Compound	Space group	System	Method	Calculated band-gap energy [eV]
Sc4Ag2HgAl	R-3m, rhombohedral	in the unit cell of Sc4Ag2ZnAl	LDA	0.00
Mn6O	P-31m, trigonal	-	r2SCAN	0.00